At the MACE-MPA-0 (machine-learned potential) level, rhombohedral BaSrLaRuO6 (R3, No. 146) (uniaxially strained by +3% along [11-20], zero transverse strain) (remark: not the ground state) shows a lowest optical phonon frequency at Γ (imaginary shown as negative) of 81.91 cm^-1.
At the PBEsol level, tetragonal AlZr2Ti (P4/mmm, No. 123) shows a lowest optical phonon frequency at Γ (imaginary shown as negative) of 123.8 cm^-1, an e-ph resistivity at 300 K (I ∥ ab) of 46.98 μΩ cm, a c-axis electron-phonon resistivity at 300 K of 63.77 μΩ cm, an electron-phonon coupling strength λ of 1.093 and an electron mean free path (EMFP) at 300 K of 1.997 nm.